First-principles data

the reaction [ZrCl3(H2O)4]⁺ + Cl⁻ ⇌ [ZrCl4(H2O)2] + 2 H2O in aqueous solution was studied in ωB97M-V/SMD//B3LYP-D4 with 12 explicit outer waters (remark: this method missed its lab check; the method's mean absolute error on like measurements is 1.8 log units), where its log10 of the binding constant at 25 °C equals -6.5 and its standard Gibbs energy of reaction at 25 °C equals 37.3 kJ/mol.
the formation of [CuBr(H2O)4]⁺ from [Cu(H2O)6]²⁺ and Br⁻ in aqueous solution with release of 2 H2O was studied in r2SCAN-D4/SMD//B3LYP-D4 with no outer waters (remark: the same calculation in ωB97M-V/SMD missed its lab check; the method's mean absolute error on like measurements is 8.8 log units), where its log10 of the binding constant at 25 °C equals 10.8.
the coordination of the C6H5O7³⁻ ligand to [Ni(H2O)6]²⁺ that forms [Ni(C6H5O7)(H2O)3]⁻ and liberates 3 H2O under aqueous conditions (ligand, in any protonation state: citrate) was studied in LC-ωPBE-D3(BJ)/SMD//B3LYP-D4 with no outer waters (remark: the same calculation in ωB97M-V/SMD missed its lab check; the method's mean absolute error on like measurements is 8.8 log units), where its log10 of the binding constant at 25 °C equals 23.7.
Within r2SCAN-D4/SMD//B3LYP-D4 with no outer waters, the aqueous equilibrium [Bi(H2O)8]³⁺ + NO3⁻ ⇌ [Bi(NO3)(H2O)7]²⁺ + H2O (ligand, in any protonation state: nitrate) (remark: the same calculation in ωB97M-V/SMD missed its lab check; the method's mean absolute error on like measurements is 8.8 log units) is found to have a log10 of the binding constant at 25 °C of 3.0.
the reaction of [Ga(H2O)6]³⁺ with C2H3N3 in water to yield [Ga(C2H3N3)(H2O)5]³⁺ and H2O (ligand, in any protonation state: 1,2,4-triazole) was studied in PBE0-D3(BJ)/SMD//B3LYP-D4 with no outer waters (remark: the same calculation in ωB97M-V/SMD missed its lab check; the method's mean absolute error on like measurements is 8.8 log units), where its log10 of the binding constant at 25 °C equals 2.7.
Within PBE0-D3(BJ)/SMD//B3LYP-D4 with 12 explicit outer waters, the reaction [Ru(H2O)6]³⁺ + NCS⁻ ⇌ [Ru(NCS)(H2O)5]²⁺ + H2O in aqueous solution (ligand, in any protonation state: thiocyanate) (remark: the same calculation in ωB97M-V/SMD missed its lab check; the method's mean absolute error on like measurements is 2.2 log units) is found to have a log10 of the binding constant at 25 °C of 6.2.
the reaction of [Cu(H2O)6]²⁺ with C2H3O3⁻ in water to give [Cu(C2H3O3)(H2O)4]⁺ and 2 H2O (ligand, in any protonation state: glycolate) was studied in r2SCAN-D4/SMD//B3LYP-D4 with 12 explicit outer waters (remark: the same calculation in ωB97M-V/SMD missed its lab check; the method's mean absolute error on like measurements is 1.9 log units), where its log10 of the binding constant at 25 °C equals 8.4.
the displacement of 2 H2O from aqueous [Cr(H2O)6]³⁺ by one C4H4O6²⁻ ion to form [Cr(C4H4O6)(H2O)4]⁺ (ligand, in any protonation state: L-tartrate) was studied in r2SCAN-D4/SMD//B3LYP-D4 with no outer waters (remark: the same calculation in ωB97M-V/SMD missed its lab check; the method's mean absolute error on like measurements is 8.8 log units), where its log10 of the binding constant at 25 °C equals 23.9.